crystal, space group, system, theory, remark, Zr 3d binding energy shift with respect to the pristine bulk [eV]
monoclinic ZrO2, P21/c, "interstitial Zr, charge 0, atom: Zr with 7 O at 2.14 to 2.44 Å and 3 Zr at 2.61 to 2.86 Å, part of the defect", HSE06 ΔSCF on r2SCAN geometries, "such values missed their lab check, which had only other elements", -4.34